Computed values

crystal  space group  case  method  calculated band gap [eV]
WMoCrC3  P3m1  (11-20) surface, 4.3 Å film  r2SCAN+rVV10  0.0
WTi2O6  -  (10-10) film, about 13 Å thick (on the ordered crystal's own axes), with V for the outermost Ti  r²SCAN  0.0